Computed values

When Al3 Ga8 In3 (Immm) is calculated with r²SCAN, the interband ε$_2$ at 0.5 eV is 224, the interband ε$_2$ at 0.75 eV is 155, the interband ε$_2$ at 1 eV is 120, the interband ε$_2$ at 1.25 eV is 89, the interband ε$_2$ at 1.5 eV is 61 and the interband ε$_2$ at 2 eV is 28. When the 193Ir Mössbauer spectrum of Cl2 F4 Ir1 Rb2 (C2/m) is calculated with r²SCAN, the isomer shift at Ir nuclei with respect to a metallic Ir absorber is -1.33 mm/s. We ran r²SCAN on Co2 Hf2 Si1 (Cmmm) and found that its atomic volume is 16 Å³/atom. We ran r2SCAN+U on F6 Fe1 Re1 (C2/m) and found that its b-axis hole mass m$_h$,b is 5.9 m_e, its hole effective mass at 8° from the c axis is 6.4 m_e and its hole effective mass at 8° from the a* axis is 13 m_e. When Hg·NH$_3$ (Aem2) is calculated with r2SCAN+rVV10, the intensity reflection coefficient at 450 nm is 51 %, the intensity reflection coefficient at 550 nm is 38 %, the intensity reflection coefficient at 633 nm is 32 % and the intensity reflection coefficient at 650 nm is 30 %. We ran r²SCAN on B4 Ru6 Y1 Zr1 (Pmmm) and found that its plasma energy is 4.21 eV, its √⟨v_F²⟩ is 3.43 ×10⁵ m/s, its resistivity–mean free path product (ρλ) is 11.2 ×10⁻¹⁶ Ω m², its smallest principal plasma frequency is 3.33 eV, its maximum Drude plasma frequency is 5.56 eV and its best-axis ρλ is 7.08 ×10⁻¹⁶ Ω m². When C$_8$H$_8$Cl$_2$CoN$_2$S$_2$ (C2/c) is calculated with r2SCAN+rVV10, the C 2p electron count per atom (filled states) is 2.6, the VBM-referenced center of mass of the occupied C 2p partial DOS is -5.53 eV, the S 3p electron count per atom (filled states) is 4.3, the VBM-referenced center of mass of the occupied S 3p partial DOS is -2.66 eV, the Cl 3p electron count per atom (filled states) is 5.6 and the VBM-referenced center of mass of the occupied Cl 3p partial DOS is -2.77 eV. We ran r2SCAN+rVV10 on CsC$_6$HO$_4$Cl$_2$·2H$_2$O (P2$_1$/c) and found that its compression modulus is 20 GPa. We ran r²SCAN on Ge1 Hf3 N1 (Cmcm) and found that its atomic volume is 16 Å³/atom. We ran r2SCAN+U on F6 Mo1 Y1 (R-3) and found that its EFG V$_{zz}$ (F) is 8.47 ×10²¹ V/m² and its electric field gradient asymmetry η at the fluorine nucleus is 0.05. We ran r²SCAN on Fe1 Ni4 Pt4 (I4/mmm) and found that its G is 87.3 GPa, its modulus of elasticity is 232 GPa, its Poisson coefficient is 0.33, its calculated density is 15.1 g/cm^3, its hydrostatic bulk modulus is 229 GPa and its Ranganathan–Ostoja-Starzewski anisotropy index is 0.46. When CaCuBi (P63/mmc) is calculated with r2SCAN+rVV10, the DOS at E$_F$ with SOC is 0.06 per eV per atom. We ran r2SCAN+rVV10 on Hg2SnS2Br2 (P21/c) and found that its G is 9.2 GPa, its modulus of elasticity is 24.5 GPa, its Poisson coefficient is 0.33, its calculated density is 6.34 g/cm^3, its hydrostatic bulk modulus is 23.6 GPa and its Ranganathan–Ostoja-Starzewski anisotropy index is 0.67. When Al8 La3 Pt3 (C2/m) is calculated with r²SCAN, the ρλ along the worst axis is 43.7 ×10⁻¹⁶ Ω m². When Mg1 O3 Rb1 Sc1 (Cmcm) is calculated with r²SCAN, the hole effective mass along [001] is 1.2 m_e, the a-axis hole effective mass is 2.2 m_e and the b-axis hole mass m$_h$,b is 2.4 m_e. When La4 S2 Sb1 Si1 (P2/m) is calculated with r2SCAN+rVV10, the unscreened free-electron (Drude) plasma energy is 3.15 eV, the smallest principal value of unscreened ħω_p is 3.06 eV, the lowest plasmon excitation energy is 11.49 eV, the solar-weighted absorptance of an optically thick sample is 65 %, the daylight transmittance of a 10 nm film is 50 % and the spectral width of the indefinite-permittivity range is 0.00 eV.